Computed values

Q: What does vdW-DF3-opt2 give for titanium(IV) sulfide (space group #186) (remark: without LO-TO splitting)?
A: The highest zone-center phonon frequency is 386 cm⁻¹.

Task: estimate the GGA-PBEsol result for Sc₂La₂Si₂N (space group #139) (remark: without LO-TO splitting).
Answer: highest zone-center phonon frequency 469 cm⁻¹